{"formula": "Au2InBSe4", "sg": "I-4", "xc": "LDA", "DOS within ~0.4 eV of E_F [states/eV per atom]": 0.174}
{"formula": "hexagonal Cr4AlGeC2", "sg": "P-6m2", "case": "(11-20)-oriented surface, 5.7 Å thick layer", "xc": "r²SCAN", "net magnetization [μB per atom]": 0.93}
{"formula": "Y2S2Se", "sg": "Immm", "case": "(010) surface, 10.7 Å film", "xc": "LDA", "E_vac − E_VBM [eV]": 5.93}
{"formula": "CuInGa4Se8", "sg": "P-42m", "case": "As substituting for Se (next to 1 Cu and 2 Ga), 1 in 16", "xc": "PBEsol", "remark": "doubtful", "net magnetic moment of the simulation cell (spin only) [μ_B]": 0.322, "maximum local spin moment [μ_B]": 0.087}
{"formula": "HfZrCoAs", "sg": "P21/m", "xc": "PBEsol", "DOS within ~0.2 eV of E_F [states/eV per atom]": 0.745, "modulus of rigidity (Hill average) [GPa]": 81.94, "Hill-averaged Young's modulus [GPa]": 209.8, "Voigt-Reuss-Hill Poisson ratio ν_VRH": 0.280, "isotropic aggregate V_P [km/s]": 5.198, "transverse elastic wave velocity in the polycrystal [km/s]": 2.873}
{"formula": "monoclinic Hf2Pt2Se3Te5", "sg": "Cm", "xc": "r²SCAN", "DOS within ~0.4 eV of E_F [states/eV per atom]": 0.174}
{"formula": "trigonal NaAcFeH6", "sg": "P3m1", "case": "neutral V_H defect (site 2 of 2), supercell size: 27 atoms", "xc": "HLE17", "calculated occupied-unoccupied gap [eV]": 0.401}
{"formula": "tetragonal Na2PdH4", "sg": "I4/mmm", "case": "Ag_Pd defect, 1-in-4 replacement", "xc": "HSE06", "calculated widest DOS gap near the Fermi level E_F [eV]": 2.327, "calculated occupied-unoccupied gap [eV]": 0.000}
{"formula": "monoclinic SrTiF5", "sg": "C2/c", "xc": "r²SCAN", "calculated widest DOS gap near the Fermi level E_F [eV]": 4.575, "calculated occupied-unoccupied gap [eV]": 1.077}
{"formula": "tetragonal TiPd3Zn2", "sg": "P4/mmm", "case": "(1 0 1)-oriented surface, 11.0 Å thick layer", "xc": "BEEF-vdW", "net magnetization [μB per atom]": 0.13}
{"formula": "trigonal V3Mo2Cr4", "sg": "P-3m1", "xc": "N12", "DOS within ~0.2 eV of E_F [states/eV per atom]": 0.615}
{"formula": "trigonal IrCo3Ni2", "sg": "P3m1", "case": "(11-20)-oriented surface, 7.7 Å thick layer", "xc": "HSE06", "DOS within ~0.2 eV of E_F [states/eV per atom]": 0.185, "near-E_F spin polarization [%]": 8.83}
{"formula": "triclinic Mg2Hg4S2TeSe3", "sg": "P1", "xc": "HSE06", "incompressibility [GPa]": 50}
{"formula": "Hf2Mo3Si4", "sg": "P21/c", "case": "(010) surface, 13.4 Å film", "xc": "r2SCAN+SOC", "remark": "doubtful: it includes the strain energy of another functional's geometry", "surface formation energy [J m-2]": 2.36}
{"formula": "monoclinic gallium tantalate (GaTaO4)", "sg": "C2/m", "case": "(0 0 1)-oriented surface, 6.4 Å thick layer", "xc": "PET-MAD-S 1.6+D3(BJ) (machine-learned potential)", "surface formation energy [J m-2]": 0.72}
{"formula": "manganese disulfide (MnS2)", "case": "Fe_Mn defect in a sheet, Fe doping level: 14.3%", "xc": "PBEsol", "remark": "doubtful: the moment doesn't fit the electron count, so bands are partly filled on this k-mesh", "DOS within ~0.4 eV of E_F [states/eV per atom]": 0.445, "near-E_F spin polarization [%]": -19.98, "net magnetic moment of the simulation cell (spin only) [μ_B]": 16.73, "maximum local spin moment [μ_B]": 2.500}
{"formula": "orthorhombic barium digermanide (BaGe2)", "sg": "Pnma", "case": "K_Ba defect (9-fold site), 1-in-16 replacement", "xc": "r²SCAN", "substitutional energy [eV]": 1.98}
{"formula": "orthorhombic CdSnSCl2", "sg": "Cmcm", "case": "free-standing 2D crystal, number of layers: 2", "xc": "r²SCAN", "directionally averaged hole effective mass (harmonic mean) [m_e]": 2.585}
{"formula": "hexagonal HfOsAs", "sg": "P-62m", "xc": "PBEsol", "cell parameter a [angstrom]": 6.509, "unit-cell edge length c [angstrom]": 3.930, "density [g/cm³]": 15.33, "avg. NN distance r_NN [angstrom]": 2.585, "minimum nearest-neighbour distance [angstrom]": 2.505}
{"formula": "monoclinic CoTiRhSe4", "sg": "Cm", "case": "(0 1 0)-oriented surface, 3.5 Å thick layer", "xc": "r²SCAN", "maximum local spin moment [μ_B]": 2.161}
{"formula": "orthorhombic Ca2Pt3CuAs4", "sg": "C222", "case": "Pb_As defect (site 2 of 3), 1-in-12 replacement", "xc": "r²SCAN", "substitutional energy [eV]": 1.02}
{"formula": "monoclinic Zr5TiPt4Ni2", "sg": "Pm", "xc": "PBEsol", "volume [Å^3/atom]": 17.4}
{"formula": "LiZnCl3", "case": "neutral Cl vacancy (2-fold site) in a sheet, 40-atom cell", "xc": "r2SCAN+rVV10", "net magnetic moment of the simulation cell (spin only) [μ_B]": 1, "maximum local spin moment [μ_B]": 0.106}
{"formula": "chalcopyrite copper gallium diselenide", "sg": "I-42d", "case": "Nb_Ga defect, 1-in-10 replacement", "xc": "PBEsol", "net magnetic moment of the simulation cell (spin only) [μ_B]": 1.926, "maximum local spin moment [μ_B]": 1.121}
{"formula": "Zr2VN2", "sg": "C2/m", "case": "(100) surface, 9.0 Å film", "xc": "r²SCAN", "surface formation energy [J m-2]": 2.59}
{"formula": "tetragonal Co5Pd3", "sg": "I4/mmm", "case": "Ni_Co defect (next to 8 Co and 4 Pd), Ni doping level: 20%", "xc": "HSEsol", "DOS within ~0.4 eV of E_F [states/eV per atom]": 0.397, "near-E_F spin polarization [%]": -48.84, "net magnetic moment of the simulation cell (spin only) [μ_B]": 10.18, "maximum local spin moment [μ_B]": 2.267}
{"formula": "tetragonal Ti4NbAl11", "sg": "P4mm", "case": "Ta_Nb defect, 1-in-4 replacement", "xc": "r²SCAN", "substitutional energy [eV]": 0.25}
{"formula": "Ta6WMo", "sg": "I4/mmm", "case": "neutral Mo-on-W antisite, 32-atom cell, from the pure elements", "xc": "N12", "remark": "doubtful: it includes the strain energy of another functional's geometry", "E_f [eV]": -0.20}
{"formula": "CsHg2GaTe4", "sg": "I222", "case": "(001) surface, 18.9 Å film", "xc": "HSE06", "calculated E_g (direct) [eV]": 2.170}
{"formula": "hexagonal TiCrC2", "sg": "P6_3/mmc", "case": "neutral V_C defect, 32-atom host supercell, chemical potentials taken from the elemental phases", "xc": "PBEsol", "E_f [eV]": 0.87}
{"formula": "anti-ReO3 copper nitride", "case": "As_Cu defect, As doping level: 16.7%", "xc": "rSCAN", "calculated occupied-unoccupied gap [eV]": 0.000}
{"formula": "rhombohedral PtNi2Si3", "sg": "R3m", "case": "(11-20)-oriented surface, 5.6 Å thick layer", "xc": "r²SCAN", "remark": "doubtful: the cells may differ in a second way, such as a distortion that only some of them made, so their differences needn't come from the stated change", "surface formation energy [J m-2]": 1.61}